DFT results

r²SCAN+U run on Ba5Co4MnO14 (P21), (10-1) surface finished: specific surface energy = 0.94 J/m2
r²SCAN+U, scaled to measurement run on Mg5SeS4 (I4/mmm, no. 139) finished: Mn²⁺ emission energy (r2SCAN+U) = 1.85 eV